With r²SCAN + SOC, we obtain for n-type conduction in CsCl-type LiAg [Pm$\bar{3}$m] (remark: The undoped crystal's own electrons and holes change the coefficient by 10 μV/K or more up to 10²¹ per cm³ at 300 K, up to 10²¹ at 600 K and up to 10²¹ at 900 K, and the second set's often at heavier doping and lower temperature too. Those values hang on the overlap, and on giving electrons and holes the same relaxation time. r2SCAN can close a real gap. HSE06 gives these bands no gap) a maximum PF/τ at 300 K of 1.4 ×10¹⁰ W/(m K² s), a maximum PF/τ at 600 K of 4.8 ×10¹⁰ W/(m K² s) and a maximum PF/τ at 900 K of 9.9 ×10¹⁰ W/(m K² s).
With r²SCAN+rVV10, we obtain for TlAuH$_{2}$Cl$_{8}$ [P$\bar{1}$] (remark: without LO-TO splitting) a highest Γ-point phonon frequency of 2200 cm-1.
Calculations on Sr$_{3}$Pd$_{7}$B$_{2}$ [R$\bar{3}$m] with r2SCAN yield a ħω_p of 2.7 eV, an rms Fermi velocity √⟨v_F²⟩ of 0.48 ×10⁶ m/s, an ω$_{log}$ of 17 meV, an Allen–Dynes root-mean-square phonon frequency ω$_{2}$ of 31 meV, an electron-phonon coupling constant λ times mean square phonon energy of 150 meV² and a phonon energy ħω where cumulative λ(ω) reaches λ/2 of 15 meV.
With r2SCAN, we obtain for AgAsO$_{3}$ [R$\bar{3}$] (remark: without LO-TO splitting) a highest Γ-point phonon frequency of 725 cm-1.